* BiCaIO2 (No. 63): DD-r2SCANH with spin-orbit coupling calculated VBM–CBM gap 4.22 eV
* Ba4Ge4H (Pmc21): r2SCAN+rVV10 volumetric mass density 5.32 g cm⁻³, decomposition energy (negative if stable) 2 meV per atom, cohesion energy 3.77 eV/atom, D(EF) 0.11 per eV per atom
* CuS2Zn (No. 115), (100) slab: r²SCAN γ_surf 0.57 J m-2
* germanium containing 10^20.55 gallium atoms per cm³ and grown at 900 °C: VASP (PBEsol with hybrid band edges) (remark: in holes, at the solubility limit) log₁₀ of the upper limit on doping in cm⁻³ 20.67
* NiZrS2 (P3m1): r²SCAN atomic volume 17.0 Å³ per atom
* GeIrPt (No. 62), (210) slab: r²SCAN work function φ 5.05 eV
* O7PbV2 (No. 148): r2SCAN+U volumetric mass density 3.97 g cm⁻³, decomposition energy (negative if stable) 30 meV per atom
* 1.5 × 10¹⁶ cm⁻³ doped, 1.4 µm thick Ga2AsP layer: VASP (mBJ) (remark: an upper limit) log10 tunneling leakage at breakdown -20 A/cm²
* NiPtSn2 (P-6m2): r²SCAN E_form -0.42 eV/atom
* BrClMg (No. 164): r2SCAN+rVV10 total magnetic moment per atom 0.00 μB/atom
* H4InO4Rb (No. 82): HSE calculated smallest direct gap 5.02 eV
* CsO3Pa (No. 63): r2SCAN+rVV10 atomic volume 19.8 Å³ per atom
* GeSi2Zr (No. 63), pair: Ge Si: a learned potential lowest two-atom swap energy from a machine-learned potential (MLIP-relaxed cells, no DFT relaxation) -0.08 eV, MLIP energy of the most stable alternative ordering relative to the crystal (smallest cells, or any cell if clearly below the crystal, relaxed with the MLIP but not DFT) -2 meV per atom
* CCH|Ge1Si1|H at +1.5% strain with 11×10¹² electrons per cm²: Quantum ESPRESSO (PBE, charged gate) band gap change due to the Stark effect 47 meV
* AsNdNiPRu (No. 129): r²SCAN E_form -0.97 eV/atom
* Tm2TeS2 (Immm): HSE (remark: 4f levels left out) calculated smallest direct gap 2.83 eV
* CsO2Sb (No. 15): r2SCAN+rVV10 atomic volume 23.1 Å³ per atom
* Si: silicon with 1 F, 3 Si and 1 H added, in charge state +2, structure f9f4e7: our DFT code (PBEsol) energy relative to the starting structure 1.11 eV
* Ba2Pd2P2H (P21): r²SCAN E_form -0.86 eV/atom
* AgCuI2 (No. 164): HSE06+D3 E_form -0.22 eV/atom
* AlIn3AsSb3 model: GGA-PBEsol energy relative to the phase-separated binaries 60.1 meV per atom
* BaMg4Si3 (No. 123), (102) slab: PET-MAD (on structures that it relaxed, not DFT) H2 dissociation barrier starting from the gas-phase molecule, with energies and relaxed structures from a machine-learned interatomic potential 0.42 eV
* Ac2OsGa (Pmmn): r2SCAN+rVV10 total magnetic moment per atom 0.00 μB/atom
* AcLuPt (No. 139): r²SCAN atomic volume 27.9 Å³ per atom
* NaAcS2 (I41/amd): GGA-PBEsol volumetric mass density 4.83 g cm⁻³
* BiK2O6Ta (No. 225), (110) slab: r2SCAN+rVV10 (remark: may be polar) γ_surf 1.54 J m-2
* ClSc3Te4 (No. 12): r2SCAN+rVV10 E_form -1.56 eV/atom
* CsAu3S2 (P-3m1): r2SCAN+rVV10 volumetric mass density 7.79 g cm⁻³, decomposition energy (negative if stable) -33 meV per atom, cohesion energy 3.55 eV/atom
* A15 GeMo3, (100) slab: r²SCAN work function φ 4.34 eV
* Li2TiTeO6 (P-31c): r²SCAN atomic volume 11.0 Å³ per atom
* AlInS3 (No. 169): HSE total magnetic moment per atom 0.00 μB/atom
* Hf2Ga3Bi (Cmcm), (010) surface: r²SCAN work function φ 4.20 eV